PbAg2SiS3Se in P1 was studied in rev-vdW-DF2, where its hole conductivity effective mass (directional harmonic mean) equals 0.555 m_e.